Simulation summary

| Formula | Case | Functional | Remark | Arrhenius activation energy of the gaseous product's desorption step, 250 °C [eV] | log10 k_des (k_des in s⁻¹) for the gaseous product at 250 °C |
|---|---|---|---|---|---|
| amorphous HfO2 with 6.7 OH per nm², carrying the product of Mo(CO)6 → Mo(CO)5* + CO | reaction Mo(CO)5* + H2 → Mo(CO)4(H2)* + CO, 1.19 nm² cell, gas at 10 Pa | transition-state theory on rev-vdW-DF2//r2SCAN+rVV10 | not checked against measurements; one patch of a glass that a learned potential made | 0.24 | 12.1 |